Formula  Space group  Case  Method  Remark  Result
TiMo$_2$NbSe$_8$  Pmm2, no. 25  substitutional Cl on the Se site (Cl$_\text{Se}$) (next to 1 Mo and 2 Ti), 1 in 16  HSE06  -  density of states within about 0.4 eV of the Fermi level 0.315 states/eV per atom
Pu$_2$SeS  P4/mmm, no. 123  -  r2SCAN  -  volume 24.6 Å³ per atom
WAu$_5$Zn$_2$  Fmmm, no. 69  -  r2SCAN  -  lattice constant a 6.020 Å; lattice constant b 7.391 Å; lattice constant c 11.83 Å; density 16.39 g/cm³; mean distance to the nearest neighbour 2.772 Å; mean distance from Zn to its 12 nearest neighbours 2.856 Å
NiPd3Ti4  Cm  -  PBEsol  -  volume 14.6 Å³ per atom
CdZn4S5  Imm2  (010) surface, 9.6 Å film  PBEsol  -  ionization potential 5.93 eV
La2BiSbO4Te2  Amm2  -  MACE-MPA-0 (machine-learned potential)  -  volume 21.0 Å³ per atom
Ge$_3$SiC  C2/m, no. 12  -  PBEsol  -  density of states within about 0.4 eV of the Fermi level 0.109 states/eV per atom
Ca$_2$ZnNAs  P2$_1$/m, no. 11  (010) surface, 3.8 Å film  WC  -  electron affinity 1.30 eV
Ti$_2$IrCo$_2$PtAl$_2$  P$\bar{4}$m2, no. 115  -  PBEsol  -  density of states within about 0.4 eV of the Fermi level 0.603 states/eV per atom; spin polarisation near the Fermi level 17.80 %; largest spin moment on one atom 1.117 μB
VMo$_3$Ga$_2$C$_2$  P3m1, no. 156  -  PBEsol  -  density of states within about 0.2 eV of the Fermi level 0.662 states/eV per atom; shear modulus (Hill average) 109.9 GPa; Young's modulus (Hill average) 278.2 GPa; elastic constant C11 313.5 GPa; elastic constant C12 93.60 GPa; elastic constant C13 166.7 GPa
RhGaSe3  -  neutral Se vacancy (next to 1 Ga and 3 Rh) in a sheet, 20-atom cell  HISS  doubtful  ionization potential 5.66 eV
scheelite-type erbium orthovanadate  -  (001) surface, 8.3 Å film  r2SCAN  -  net magnetic moment 0.50 μB per atom